compound, symmetry, case, theory, remark, result
lead metaniobate, "C2/m, no. 12", "+3% biaxial strain in (001), no Poisson relaxation", MACE-MPA-0 (machine-learned potential), without LO-TO splitting, maximum zone-center phonon frequency (no LO-TO splitting) 786 1/cm
ZnCd4SSe4, "Imm2, no. 44", -, PET-OMat-S (machine-learned potential), -, wavenumber of the lowest-lying optical phonon at the Brillouin zone centre (negative if imaginary) 36.32 1/cm
TaVNbRu, P4mm, on the lattice of TaVMoRu, GGA-PBEsol, -, wavenumber of the lowest-lying optical phonon at the Brillouin zone centre (negative if imaginary) 143.2 1/cm
K2AlO2F, "P-3m1, no. 164", lattice fixed to that of K2RhO2F, HSE, without LO-TO splitting, maximum zone-center phonon frequency (no LO-TO splitting) 612 1/cm
AlCu, "P6/mmm, no. 191", +2.4% uniaxial deformation along [1-100], TM, doubtful, strain energy 1.480 meV/atom
SnGe2O6, "Ima2, no. 46", -, HSE, without LO-TO splitting, maximum zone-center phonon frequency (no LO-TO splitting) 972 1/cm
Cs2BaSrAsSb, "Pmm2, no. 25", -, DFT-LDA, doubtful: it includes the strain energy of another functional's geometry, mixing enthalpy with respect to P4mm Cs2Sr2AsSb and P4mm Cs2Ba2AsSb 8.722 meV/atom
Hg3Se2Te, "Pmm2, no. 25", -, GGA-PBEsol, -, average volume per atom 30.7 Å^3/atom
TiPtSi, "F-43m, no. 216", external pressure of 6 GPa, GGA-PBEsol, -, computed minimum direct band gap 1.747 eV
Lu2Mg, "P6_3/mmc, no. 194", -, HSE, -, average volume per atom 28.2 Å^3/atom
RbYO2, "P6_3/mmc, no. 194", -, GGA-PBEsol, doubtful, direction-averaged hole mass m_h (harmonic mean) 1.485 m0
Sr2BiInS5, "Cmc2_1, no. 36", -, GGA-PBEsol, -, polycrystalline transverse sound velocity 2.229 km s⁻¹; Debye temperature derived from elastic moduli 255.0 K